Crystal  Symmetry  System  Theory  Remark  Density of states within about 0.2 eV of the Fermi level [states/eV per atom]
Th1 Tl3  -  (111) slab, thickness of about 11 Å, with substitution of the outermost Th by Y  r2SCAN+SOC  doubtful  0.676
Mo1 Si4 W1  Cmmm  (010) surface, 11.7 Å thick  DFT-PBEsol  -  0.399